Computed values

1. Cd3Hg5S7Se (P3m1, No. 156): r2SCAN lattice constant a 4.207 Å, lattice constant c 27.48 Å, density 6.479 g/cm³, mean distance to the nearest neighbour 2.565 Å
2. FeNi4In5 (P4/mmm, No. 123): PBEsol (remark: doubtful) magnetic moment 0.2 μB per atom
3. KTlBr2 (R-3m, No. 166): SevenNet-0 (machine-learned potential) elastic constant C44 8.71 GPa, Poisson's ratio (Hill average) 0.296, longitudinal speed of sound in a polycrystal 2.179 km/s, transverse speed of sound in a polycrystal 1.172 km/s, elastic Debye temperature 115.6 K
4. In2Ga3As4Sb (I-4m2): r2SCAN volume 26 Å³ per atom
5. NbCu2CoAl2 (Pmma, No. 51): LDA computed band gap 0.0 eV
6. Zr2GeBiTe2 (P-4m2, No. 115): MS-PBEl density of states within about 0.2 eV of the Fermi level 0.352 states/eV per atom
7. W2NiAg (Pmm2, No. 25), at 4 GPa: r2SCAN lattice constant a 2.676 Å, lattice constant b 4.406 Å, lattice constant c 4.933 Å, density 15.25 g/cm³, mean distance to the nearest neighbour 2.646 Å, mean distance from the Ni site to its 12 nearest neighbours 2.735 Å
8. HfTi3C2N2 (Pmmm, No. 47), +1% biaxial strain in the (001) plane: PBEsol volume 10 Å³ per atom
9. CrNiF6 (R-3, No. 148), -3% biaxial strain in the (0001) plane, other dimensions held: r²SCAN0 magnetic moment 0.0 μB per atom
10. KGdSeS (P2/m, No. 10): r2SCAN (remark: without LO-TO splitting) highest zone-center phonon 242 cm⁻¹
11. NiPt (Pmma, No. 51), at 9 GPa: MS1 magnetic moment 0.7 μB per atom; vs experiment: NiPt (disordered, Fm-3m) at ambient pressure: saturation moment per atom = 0.25 μB (disordered, vibrating sample magnetometer)
12. Sc2InSe (R-3m, No. 166), -1.5% uniaxial strain along [11-20]: r2SCAN lattice constant a 3.689 Å, lattice constant c 22.98 Å, density 5.269 g/cm³, mean distance to the nearest neighbour 2.775 Å, shortest distance from In to its first shell of neighbours 3.032 Å, longest distance from In to its first shell of neighbours 3.035 Å